Calculated properties

formula & space group & system & method & remark & total magnetization of the cell [μB] & maximum local spin moment [μB] \\
\hline
gamma-gallium selenide & R3m & Ta substituting for Se (TaSe) (site 1 of 2), x_Ta = 12.5% & rev-vdW-DF2 & - & 0.958 & 0.582 \\
InNbO4 & P2/c & Zn substituting for In, 1 in 4 & DFT (r2SCAN) & - & 1 & 0.142 \\
PtS$_2$O$_8$ & C2/m & vanadium substituting for Pt, 1/4 substitution & r²SCAN+D3(BJ) & - & 1 & 0.918 \\
W$_2$STe$_3$ & P-3m1 & Nb substituting for W (NbW) (next to 6 Te), x_Nb = 25% & vdW-DF2 & doubtful: the moment doesn't fit the electron count, so bands are partly filled on this k-mesh & 0.732 & 0.460 \\